[r2SCAN] Zr2TiZnC (P4/mmm): colour CIELAB (L*) = 75, colour CIELAB (a*) = -1, colour CIELAB (b*) = -2, colour CIELAB (C*) = 2
[r2SCAN] Li12Mg3Si4 (I-43d): colour CIELAB (L*) = 77, colour CIELAB (a*) = 0.00, colour CIELAB (b*) = 4, colour CIELAB (C*) = 4
[r2SCAN] Hf4InAsN2 (P-6m2): colour CIELAB (L*) = 77, colour CIELAB (a*) = 0.00, colour CIELAB (b*) = 1, colour CIELAB (C*) = 1
[r2SCAN+rVV10] MgSn2Sb2 (Cmc21): colour CIELAB (L*) = 85, colour CIELAB (a*) = -1, colour CIELAB (b*) = -2, colour CIELAB (C*) = 2